DFT results

amorphous Ga-Zn mixed oxide with a molar Ga-to-Zn ratio of 2:1, O atom (neighbours Ga at 1.83 Å (which has 4 O), Ga at 1.85 Å (4 O), Zn at 1.98 Å (4 O)), melt-quench model no. 6, without defects by r2SCAN ΔSCF (remark: not checked against measurements; a learned potential made the glass) => core-level O 1s binding-energy shift (relative to its element's mean in the defect-free film) 0.08 eV
ZrSiO4 (I41/amd), vacancy of Zr next to interstitial H, charge -3, atom: O with 1 H at 0.98 Å, 1 Si at 1.64 Å and 1 Zr at 2.27 Å, 1.0 Å from the defect by HSE06 ΔSCF on r2SCAN geometries (remark: such values missed their lab check) => core-level O 1s binding-energy shift (relative to the perfect crystal) 1.01 eV